First-principles data

Formula & Symmetry & Functional & Result \\
\hline
monoclinic K$_{2}$VW$_{3}$O$_{12}$ & C2/m & DFT-HSE06 & calculated band gap 2.36 eV \\
monoclinic Pd$_{8}$Zn$_{2}$Al & C2/m & DFT-r2SCAN & electrons per atom (filled shells, Pd 4d) 9.4; band centre from the Fermi level (filled shells, Pd 4d) -2.73 eV; electrons per atom (filled shells, Zn 3d) 10; band centre from the Fermi level (filled shells, Zn 3d) -7.13 eV; electrons per atom (filled shells, Al 3p) 2.0; band centre from the Fermi level (filled shells, Al 3p) -3.84 eV \\